Calculated properties

| Formula | Case | Functional | Remark | Result |
|---|---|---|---|---|
| H/Ir(100) adlayer system with atomic H | lateral cell area: 1.19 nm² | harmonic free energies on optB88-vdW//rev-vdW-DF2 | rough, and ignores reactions | equilibrium coverage at 200 °C and 10 Pa H2 13.4 per nm²; equilibrium coverage at 300 °C and 10 Pa H2 13.4 per nm²; equilibrium coverage at 400 °C and 10 Pa H2 0.0 per nm² |
| a-Ga2O3 | Ga atom (bonded to 4 O and 1 H; to 5 O without the defect; 1.74 Å from the defect) at an O vacancy holding two H (charge +2; as one H on metal and a hydroxyl; the missing O was bonded to 3 Ga; nearest metals Ga at 1.8 Å, Ga at 1.9 Å, Ga at 2.3 Å, Ga at 3.0 Å and Ga at 3.7 Å) | r²SCAN | such values missed their lab check; a learned potential made the glass | gallium-71 quadrupolar coupling C_Q -9.0 MHz; asymmetry ηQ of the quadrupole coupling tensor 0.78 |
| amorphous oxide with a metal composition of In:Ga:Zn = 2:1:3 | In atom (neighbours O at 2.09, 2.20, 2.24, 2.27 and 2.31 Å; nearest metal Zn at 2.96 Å; 1.83 Å from the defect) at an O vacancy with one H 2.1 Å away (charge 0; as H on metal; the missing O was bonded to 2 In, 1 Ga and 1 Zn; the metals nearest to the vacant site are In at 1.7 Å, In at 1.8 Å, Ga at 2.5 Å, Zn at 2.6 Å and Zn at 3.2 Å) | r²SCAN | not checked against measurements; a learned potential made the glass; this method's Ga and In couplings were 30 to 70% too small in two measured radicals; the isotropic part lacks core polarization; this form is never the stable one in HSE06 | Fermi contact term for ¹¹⁵In 1415 MHz; smallest-magnitude eigenvalue of the In-115 hyperfine matrix 1352 MHz; ¹¹⁵In hyperfine coupling tensor principal component (intermediate in magnitude) 1357 MHz; principal ¹¹⁵In hyperfine coupling constant of greatest magnitude 1537 MHz |
| amorphous oxide of Ga and Zn in the atomic ratio 1:5 | O atom (bonded to 4 Zn; 2.56 Å from the defect) at an O vacancy holding two H (charge 0; as two H on metals; the missing O was bonded to 1 Ga and 3 Zn; nearest metals Ga at 1.6 Å, Zn at 2.1 Å, Zn at 2.2 Å, Zn at 3.0 Å and Zn at 3.5 Å) | r²SCAN | such values missed their lab check; a learned potential made the glass; includes a lasting rearrangement of the glass | ¹⁷O QCC (C_Q) -2.18 MHz; asymmetry ηQ of the quadrupole coupling tensor 0.67 |
| thermal ALD of ruthenium on Ru(0001) with Ru(PF3)5 as the precursor, followed by O2 and then NH3 | doses: 10 Pa for 2 s then 100 Pa for 10 s then 100 Pa for 10 s, with 5 s purges | a mean-field microkinetic model on optB88-vdW//rev-vdW-DF2 (worse than guessing on published processes) | this model missed its lab check; no growth of Ru, with solid RuO2 favoured; that may be false, as this functional puts deposition too far uphill | net Ru growth per cycle at 200 °C 0.037 atoms/nm² |
| V_O–2H complex near the HfSiO4/Si(001) interface | 0.4 Å into amorphous HfSiO4 from interface 1, the upper Si(001) face against HfSiO4 | HISS | one site in one model; not checked against measurements | Eb relative to 2 free H atoms (positive if bound), at fixed charge q = +1 4.19 eV |
| ZrO2:(La,W) in the polar Pca2₁ phase, on 12.5% and 6.25% of cation sites respectively | zero stress, single Zr26La4W2O64 SQS, homogeneous polarization switching via Pbcm, O ions crossing the cation planes | r2SCAN+rVV10 | this method missed its lab check; real films switch at far lower fields | Ec (intrinsic, max. path slope, forward) 14.6 MV/cm; backward intrinsic coercive field (maximum-slope estimate from the switching path) 17.5 MV/cm |
| m-hafnium oxide | aluminum–copper complex (Al_Hf–Cu_i), charge -1, spin 1/2, about C1 symmetry, nucleus: O with 4 Hf at 2.08 to 2.29 Å, 2.47 Å from the atom with the most spin | HSE06 | this charge is never the stable one | ¹⁷O A-tensor eigenvalue of smallest magnitude -30.1 MHz; ¹⁷O A-tensor eigenvalue of intermediate magnitude -30.2 MHz; oxygen-17 hyperfine interaction tensor eigenvalue farthest from zero -56.1 MHz; core correction A1c to the ¹⁷O Fermi-contact hyperfine coupling 6.38 MHz |
| amorphous oxide of Ga and Zn in the atomic ratio 2:1 | O atom (bonded to 2 Ga; to 2 Ga and 1 Zn without the defect; 1.68 Å from the defect) at interstitial H (charge +1; as a hydroxyl; nearest metals Ga at 2.3 Å, Ga at 2.4 Å, Ga at 2.6 Å, Ga at 3.3 Å and Ga at 3.3 Å) | r²SCAN | not checked against measurements; a learned potential made the glass; without the cell's charged background, about 0.2 eV higher per unit of positive charge; with the core hole its sign may differ | ΔEB(O 1s, initial state) with respect to the pristine-film O average -0.56 eV; change in the atom's initial-state O 1s binding energy on introducing the defect -0.19 eV |
| a single Fe adatom at an A step (with a square microfacet) of Rh(111) | - | GGA-PBEsol | - | nearest-neighbor Rh distance at the step foot 2.41 Å; AIM atomic charge at the step's foot 0.52 e; magnitude of the Hirshfeld spin moment at the step's foot 3.25 μ_B |
| gaseous LaCl2(NHMe) | name: dichloro(methylamido)lanthanum | binary-encounter-Bethe (BEB) theory on G0W0 levels//ωB97X-D3(BJ) | not checked against measurements | ionization rate constant Kiz for Maxwellian electrons at Te = 2 eV 6.2e-16 m³/s; ionization rate constant Kiz for Maxwellian electrons at Te = 3 eV 4.9e-15 m³/s; ionization rate constant Kiz for Maxwellian electrons at Te = 5 eV 3e-14 m³/s; ionization rate constant Kiz for Maxwellian electrons at Te = 10 eV 1.4e-13 m³/s |
| gaseous AsH2(SiH3) | name: (silyl)arsine | G0W0@ωB97X-D3(BJ)//ωB97X-D3(BJ) | - | EB of occupied level 1 (numbered from the HOMO, degenerate levels grouped) 9.8 eV; EB of occupied level 2 (numbered from the HOMO, degenerate levels grouped) 11.4 eV; EB of occupied level 3 (numbered from the HOMO, degenerate levels grouped) 12.4 eV; EB of occupied level 4 (numbered from the HOMO, degenerate levels grouped) 13.0 eV; EB of occupied level 5 (numbered from the HOMO, degenerate levels grouped) 13.4 eV; EB of occupied level 6 (numbered from the HOMO, degenerate levels grouped) 17.6 eV |